{"formula": "Sn at the Σ5 (210)[001] symmetric tilt grain boundary in fcc Ir", "case": "substituting on the most open Ir site, one solute atom per 0.83 nm²", "xc": "r2SCAN meta-GGA", "remark": "this method missed its lab check", "E_seg relative to a substitutional site in bulk Ir (negative if bound) [eV]": -1.01}
{"formula": "copper at the coincidence-lattice interface of iridium (111) with the nitrogen-terminated (111) face of TiN", "case": "1 solute per 1.02 nm², 16:13 surface unit cell match, twist angle 13.9°, TiN strain 0.8% and 0.8%", "xc": "DFT (PBEsol)", "remark": "not checked against measurements; an idealized interface, with no sites tried inside the TiN", "solute segregation energy to the lowest-energy site from a substitutional site in bulk Ir (negative if bound) [eV]": -1.18}